First-principles data

With PBEsol ΔSCF on r2SCAN+rVV10 geometries, we obtain for an F atom (in C2F3O2; bonded to C; one of 2 alike) of reacted CF3COOH (split into C2F3O2 (on Al) and H (on O)) on clean α-Al2O3(0001) surface (surface coverage 0.73 nm⁻²) (remark: its lab check passed, but had no case like this; other products may be lower) a F 1s core-electron binding energy (CEBE) from the adsorbate-free substrate's vacuum level on a scale anchored to one measured line of 693.93 eV.
With HSE06 ΔSCF, we obtain for an added F atom (bonded to 1 In at 2.11 Å; 2.6 Å into the amorphous In3GaZn2O8 from the interface) at an O vacancy with added F (charge +1; 2.6 Å into the amorphous In3GaZn2O8 from the interface) in a stack of amorphous Al2O3 on amorphous In3GaZn2O8 (remark: atoms' shifts narrowly missed their lab check; one small model of the interface) a XPS binding energy of F 1s from the valence-band edge of amorphous In3GaZn2O8, with single-line calibration to experiment of 683.35 eV.
With PBEsol ΔSCF on r2SCAN+rVV10 geometries, we obtain for an F atom (bonded to C, and to Si of the surface) of intact adsorbed CH3F on bare Si(100), with buckled dimers (p(2×2)) (coverage 0.85 per nm²) (remark: less sure, as electrons probably drifted into a level that the hole pulls down) a F 1s core-electron binding energy (CEBE) from the adsorbate-free substrate's vacuum level on a scale anchored to one measured line of 692.37 eV.
With r2SCAN ΔSCF on r2SCAN+rVV10 geometries, we obtain for a surface F atom (bonded to Ti; level with the surface's top heavy atom; one of 6 alike) of fluorinated rutile TiO2(110), with 5.2 terminal F and 5.2 bridging F per nm² (remark: its lab check passed, but had no case like this; one of several forms of this termination; the surface is metastable, as it has a lower form) a F 1s binding energy (referenced to the vacuum level, calibrated to one measured line) of 690.75 eV.
With r2SCAN ΔSCF on r2SCAN+rVV10 geometries, we obtain for an F atom (in FSi; bonded to Si) of reacted SiF2 (split into FSi (on Ni and Si) and F (on Si)) on bare Pnma-NiSi(010) (shortest cell edge along b) (surface coverage 0.89 nm⁻²) (remark: its lab check passed, but had no case like this; the thin slab distorts; the surface is metastable, as it has a lower form; other products may be lower) a F 1s core-level binding energy (CLBE, Fermi-level reference, aligned to one measured peak) of 685.02 eV.
Calculations on an F atom (bonded to C; one of 3 alike) of intact adsorbed CF3COOH on NiAl(110) (clean surface) (surface coverage 1.08 nm⁻²) with r2SCAN ΔSCF on r2SCAN+rVV10 geometries (remark: its lab check passed, but had no case like this) yield a F 1s core-level binding energy (CLBE, Fermi-level reference, aligned to one measured peak) of 687.48 eV.
Calculations on an F atom (bonded to 3 Mo of the surface; one of 2 alike) of reacted MoF6 (split into F4Mo (on Mo and O) and 2 × F (on Mo)) on Mo(110), with half a layer of O in threefold hollows (2×1) (coverage 0.89 per nm²) with PBEsol ΔSCF on r2SCAN+rVV10 geometries (remark: its lab check passed, but had no case like this; other products may be lower) yield a F 1s core-level binding energy (CLBE, Fermi-level reference, aligned to one measured peak) of 684.67 eV.
Calculations on an F atom (in F4P; bonded to P; F-P 1.60 Å; one of 2 alike) of reacted PF5 (split into F4HOP (with OH from the slab, with no bond to the surface) and F (on Si)) on α-cristobalite SiO2(101) surface with 4.9 single silanol groups per nm² (surface coverage 0.61 nm⁻²) with HSE06 ΔSCF on r2SCAN+rVV10 geometries (remark: its lab check passed, but had no case like this; other products may be lower) yield a F 1s core-electron binding energy (CEBE) from the adsorbate-free substrate's vacuum level on a scale anchored to one measured line of 692.58 eV.
Calculations on a surface F atom (bonded to Al, and to Hf of the adsorbate; 0.2 Å below the adsorbate-free surface's top heavy atom; one of 2 alike) beside intact adsorbed HfCl4 on AlN(0001), with three F for every four top Al atoms (coverage 1.00 per nm²) with PBEsol ΔSCF on r2SCAN+rVV10 geometries (remark: its lab check passed, but had no case like this; the slab has an unscreened polarization field; the slab's own field lowers the top's lines by roughly 0.55 eV against the substrate's; a bond of the surface opens) yield a F 1s core-electron binding energy (CEBE) from the adsorbate-free substrate's vacuum level on a scale anchored to one measured line of 692.36 eV.
Calculations on an F atom (in C5HF6O2; bonded to C; one of 6 alike) of reacted hexafluoroacetylacetone (enol) (split into C5HF6O2 (on Hf) and H (on O)) on amorphous HfO2 with 6.7 OH groups/nm² (surface coverage 0.84 nm⁻²) with HSE06 ΔSCF on r2SCAN+rVV10 geometries (remark: its lab check passed, but had no case like this; one small patch, and a learned potential made the glass; other products may be lower) yield a F 1s core-electron binding energy (CEBE) from the adsorbate-free substrate's vacuum level on a scale anchored to one measured line of 692.81 eV.
With RPBE ΔSCF on r2SCAN+rVV10 geometries, we obtain for an F atom (bonded to C) of intact adsorbed CF2 on bare Ru(0001) (coverage 0.99 per nm²) (remark: its lab check passed, but had no case like this) a F 1s core-level binding energy (CLBE, Fermi-level reference, aligned to one measured peak) of 685.55 eV.
Calculations on an added F atom (bonded to 1 Ga at 1.90 Å and 1 In at 2.19 Å with an angle of 115°; 1.3 Å into the amorphous InGaZnO4 from the interface) at an O vacancy with added F (charge +1; 1.3 Å into the amorphous InGaZnO4 from the interface) in a stack of bilayer of a-SiO2 on top of a-InGaZnO4 with r2SCAN ΔSCF on HSE06 geometries (remark: atoms' shifts narrowly missed their lab check; one small model of the interface; includes a wider rearrangement of the stack) yield a XPS binding energy of F 1s from the valence-band edge of amorphous InGaZnO4, with single-line calibration to experiment of 683.74 eV.